Q: What does G0W0@ωB97X-D3(BJ)//ωB97X-D3(BJ) give for gaseous CH3CCl3 (name: 1,1,1-trichloroethane)?
A: The ionization energy of occupied level 1, counted from the highest, degenerate levels grouped is 11.3 eV, the ionization energy of occupied level 2, counted from the highest, degenerate levels grouped is 11.8 eV, the ionization energy of occupied level 3, counted from the highest, degenerate levels grouped is 12.7 eV, the ionization energy of occupied level 4, counted from the highest, degenerate levels grouped is 14.5 eV, the ionization energy of occupied level 5, counted from the highest, degenerate levels grouped is 15.9 eV and the ionization energy of occupied level 6, counted from the highest, degenerate levels grouped is 16.7 eV.

Q: What does G0W0@ωB97X-D3(BJ)//ωB97X-D3(BJ) give for gaseous In(SH)2 (name: bis(sulfanyl)indium) (remark: not checked against measurements)?
A: The ionization energy of occupied level 1, counted from the highest, degenerate levels grouped is 8.2 eV, the ionization energy of occupied level 2, counted from the highest, degenerate levels grouped is 9.6 eV, the ionization energy of occupied level 3, counted from the highest, degenerate levels grouped is 10.1 eV, the ionization energy of occupied level 4, counted from the highest, degenerate levels grouped is 10.2 eV, the ionization energy of occupied level 5, counted from the highest, degenerate levels grouped is 10.9 eV and the ionization energy of occupied level 6, counted from the highest, degenerate levels grouped is 12.2 eV.